Calculated properties

VTeSe4 (space group P-1) was studied in rVV10, where its B0 equals 25 GPa.
Fe substituting for Mn in MnCoO4 (space group Imma) (1 in 4) was studied in r2SCAN meta-GGA, where its electronic density of states near the Fermi level (within about 0.4 eV) equals 0.311 states/eV per atom, its spin polarization P close to the Fermi level equals -78.67 %, its M_tot per cell equals 15 μB and its maximum local spin moment equals 2.644 μB.
An In dopant on a Bi site in Sc4BiTe3 (space group I4/mmm) (1 of 4 replaced) was studied in GGA-PBEsol, where its ΔE_sub equals 0.66 eV.
The (110) face of Sc5Sb4S (space group I4/mmm) (film 11.4 angstroms in thickness) was studied in v2-sregTM, where its E_vac − EF equals 4.09 eV.
Within HSE06 hybrid DFT, Ni2PtF8 (space group C2/m) (remark: not the ground state) is found to have a maximum local spin moment of 1.800 μB.
In experiments on AgCl (Fm-3m), the formation enthalpy is -127 kJ/mol (298.15 K). Within PET-OMAD-S (machine-learned potential), AgCl (space group R3m) is found to have a formation energy from the elements of -0.40 eV per atom.
An In dopant on a vanadium site in lutetium vanadate (LuVO4) (space group C2/c) (1 of 4 replaced) was studied in vdW-DF2, where its M_tot per cell equals 2 μB and its maximum local spin moment equals 0.494 μB.
Within GGA-PBEsol, a neutral P vacancy (site 1 of 4) in In5Ga3P4As4 (space group R3m) (48-atom cell) (remark: doubtful: the moment doesn't fit the electron count, so bands are partly filled on this k-mesh) is found to have a M_tot per cell of 0.872 μB and a maximum local spin moment of 0.072 μB.